Simulation summary

formula  space group  case  theory  remark  result
surface reaction CH3OH_ads → CH2OH_ads + H_ads on Mo(110) with 10.7 × 10¹⁴ cm⁻² of preadsorbed F  -  1.12 nm² cell  rev-vdW-DF2  not checked against measurements; the layer rearranges into a lower form than its reference; the layer rearranges into a higher form than its reference, and a lower one may exist; the layer has a lower arrangement that the search missed  reaction energy (each species adsorbed separately) -0.02 eV
wurtzite-type ZnO with cadmium substituted on 25% of the cation sites  -  stress-free, one quasi-random Zn36Cd12O48 cell  r2SCAN+rVV10  -  effective coordination number of Zn 4.0; mean bond length of Zn 1.972 Å; effective coordination number of Cd 4.0; mean bond length of Cd 2.177 Å; effective coordination number of O 3.8; mean bond length of O 2.004 Å
the transition state for diffusion of C into the Si-terminated Mo3Si(110) surface  -  1.5 C atoms/nm², between its most stable site up to 2.15 Å deep and that 2.15 to 4.3 Å deep  rev-vdW-DF2  -  height of C above the clean surface's top atoms -3.15 Å; distance from C to the nearest Si 1.77 Å; distance from C to the nearest Mo 1.94 Å; Bader charge of C -1.69 e
gas-phase reaction Ti(NMe2)3(OiPr) → Ti(NMe2)2(OiPr) + NMe2  -  -  a collision-limit estimate on ωB97M-V//PBE0-D3(BJ)  not checked against measurements; unsure, as CCSD(T) disagrees  log10 of an upper bound on the high-pressure rate constant in s⁻¹ (200 °C) -13.6; log10 of an upper bound on the high-pressure rate constant in s⁻¹ (300 °C) -7.7; log10 of an upper bound on the high-pressure rate constant in s⁻¹ (400 °C) -3.6
amorphous InGaZnO4 (cooled at 3 K/ps)  -  Ga atom (bonded to 5 O; 3.64 Å from the defect) at an O vacancy (charge +2; the missing O was bonded to 2 In, 1 Ga and 1 Zn; nearest metals In at 2.3 Å, Zn at 2.4 Å, In at 2.4 Å, Ga at 2.7 Å and Zn at 3.2 Å)  r²SCAN  not checked against measurements; a learned potential made the glass; without the cell's charged background, about 0.2 eV higher per unit of positive charge; with the core hole its sign may differ  initial-state Ga 1s binding-energy shift (relative to its element's mean in the defect-free film) 0.65 eV; initial-state Ga 1s binding-energy shift (relative to the same atom without the defect) 0.35 eV
diamond-cubic Ge  Fd-3m  Ru(Ge) center, net spin 0 μB at charge 0 and 1 μB at charge -1  DD-r2SCAN  one charge would lose its carrier to a band  transition level above valence band (0/-1) 0.72 eV; transition level below conduction band (0/-1) -0.02 eV
wurtzite GaN with Sc on 50% of the cation sites, with the dopants filling whole columns along c  -  stress-free, Ga24Sc24N48 cell  r2SCAN+rVV10  -  lattice constant a 3.377 Å; lattice constant c 5.130 Å
CsCl-type LuZn  -  r2SCAN structure  r²SCAN  -  product ρλ of resistivity and mean free path (constant mean free path) 10.9 ×10⁻¹⁶ Ω m²
amorphous Al2O3 on amorphous Si3N4  -  Si atom (bonded to 2 O at 1.65 to 1.68 Å and 2 N at 1.71 to 1.76 Å; at the interface) in a stack  HSE06 ΔSCF  atoms' shifts narrowly missed their lab check; one small model of the interface; the frozen core made Si's shifts 12% too large in test molecules  core-level Si 2p binding-energy shift (relative to the mean line inside the amorphous Si3N4) 1.31 eV
(2×1)-reconstructed silicon (100) surface with one chlorine atom bonded to each dimer atom  -  one impact of a neutral 25 eV Ar atom, incident along the normal, on a line that passes 1.91 Å from Si 1.2 Å below the top and 0.14 Å from Si 2.5 Å below the top, slab at 0 K, depths below the host's highest atom, negative above it  r2SCAN molecular dynamics  one trajectory, not a mean  kinetic energy of the projectile (at 1.2 fs) 25.04 eV; kinetic energy of the projectile (at 7.1 fs) 24.97 eV; kinetic energy of the projectile (at 13 fs) 24.62 eV; kinetic energy of the projectile (at 19 fs) 23.91 eV; kinetic energy of the projectile (at 25.1 fs) 23.44 eV; kinetic energy of the projectile (at 31.2 fs) 23.70 eV
a-InGaZnO (In:Ga:Zn = 2:3:1)  -  Ga atom (bonded to 4 O; 3.73 Å from the defect) at an O vacancy holding two H (charge 0; as two H on metals; the missing O was bonded to 2 In, 1 Ga and 1 Zn; nearest metals In at 1.8 Å, Ga at 2.1 Å, Zn at 2.4 Å, In at 2.4 Å and In at 3.4 Å)  r²SCAN  not checked against measurements; a learned potential made the glass; with the core hole its sign may differ  initial-state Ga 1s binding-energy shift (relative to its element's mean in the defect-free film) -0.20 eV; initial-state Ga 1s binding-energy shift (relative to the same atom without the defect) -0.03 eV
diamond (C)  -  gold diffusing interstitially, path: the lowest for long-range travel, charge -1  r²SCAN  this method missed its lab check  migration volume (positive if pressure raises the barrier) 1.3 Å³; slope of the migration barrier with tensile biaxial strain in the (001) plane (minimum over orientations) -119 meV/%; slope of the migration barrier with tensile biaxial strain in the (001) plane (maximum over orientations) -2 meV/%; slope of the migration barrier with tensile strain under uniaxial stress along [110] (minimum over orientations) -442 meV/%; slope of the migration barrier with tensile strain under uniaxial stress along [110] (maximum over orientations) 372 meV/%
the reaction Al(Me-amd)(CH3)2* → Al(CH3)2* + Me-amd* on Ru(0001)  -  Me-amd: N,N'-dimethylacetamidinate  RPBE//rev-vdW-DF2  -  energy of the transition state relative to the gas-phase reactant 0.12 eV
gas-phase reaction CoCp(CO)2 + Si(NH2)4 → Co(NH2)(CO)2 + Si(NH2)3(cyclo[CHCHCHCHCH])  -  second reactant: a molecular model of an amino group; surface modeled: silicon nitride  PW6B95-D3(BJ)//ωB97X-D3(BJ)  not checked against measurements; a ground state's spin is unsure  reaction enthalpy at 298 K 222.8 kJ/mol
the asymmetric 105° grain boundary (-1 -7 0)/(0 0 1) in C49 ZrSi2  -  -  RPBE  not checked against measurements  grain boundary energy 0.58 J/m²
zb-AlN:Ga with Ga on 50% of cation sites  -  stress-free, one quasi-random Al24Ga24N48 cell  r2SCAN+rVV10  -  volume per cation site 21.69 Å³
gas-phase dissociative ionization e⁻ + Ir(allyl)2 → Ir(allyl) + allyl⁺ + 2 e⁻  -  -  ωB97M-V//ωB97X-D3(BJ)  not checked against measurements  thermochemical threshold energy at 0 K 11.70 eV
w-AlN  -  Vac(N)-H(i) associate, charge +1, spin 1/2, about C1 symmetry, nucleus: Al with 3 N at 1.85 to 1.89 Å, 3.17 Å from the atom with the most spin  r2SCAN on HSE06 geometries  this charge is never the stable one; the isotropic part lacks core polarization  isotropic ²⁷Al hyperfine coupling a 233 MHz; axial ²⁷Al hyperfine coupling b (A∥ = a + 2b) 20.7 MHz
wurtzite Al0.67Sc0.33N with Y on 8.33% of the cation sites  -  (0001) film at +2% biaxial strain, one quasi-random Al28Sc16Y4N48 cell  r²SCAN  the same calculation in r2SCAN+rVV10 missed its lab check  electromechanical coupling kt² 31.5 %
an isolated pair of neutral K and Au atoms  -  lowest electronic state found, relative to the separate atoms  scalar-relativistic CCSD(T)  not checked against measurements  interaction energy (1 Å apart) 155.7 eV; interaction energy (1.1 Å apart) 100.6 eV; interaction energy (1.2 Å apart) 65.76 eV; interaction energy (1.3 Å apart) 43.16 eV; interaction energy (1.4 Å apart) 28.28 eV; interaction energy (1.5 Å apart) 18.44 eV
the gas-phase reaction Si(NiPr2)(OMe)3 → Si(OMe)3 + NiPr2  -  -  r2SCAN-D4//PBE0-D3(BJ)  not checked against measurements  bond dissociation enthalpy at 298 K 382.9 kJ/mol
dipolar dissociation (DD) channel e⁻ + TaOF2 → F⁻ + [TaOF]⁺ + e⁻ (gas phase)  -  -  CCSD(T)//ωB97X-D3(BJ)  not checked against measurements  thermochemical threshold energy at 0 K 11.47 eV
SiGe (F-43m) with In on 3.12% of the Ge sites (7.3×10²⁰ cm⁻³)  -  ordered alloy, periodic array of neutral dopants, at the undoped r2SCAN lattice, no spin-orbit coupling  HSE06 on r2SCAN geometries  not checked against measurements  Fermi level below the valence band edge (undoped host with as many holes in jellium) 0.295 eV
reaction Ti(CH3CH(CH3)O)(CH3C(CH3)O)* → Ti(CH3CH(CH3)O)* + CH3C(CH3)O* on Si/Ti-terminated C54-TiSi2(131) (axes a < b < c)  -  -  optB88-vdW//rev-vdW-DF2  the same calculation in rev-vdW-DF2 missed its lab check; the saddle has no imaginary mode on a rigid slab; the barrier may be too low, as DFT didn't follow the whole path  activation barrier from the adsorbed reactant 1.87 eV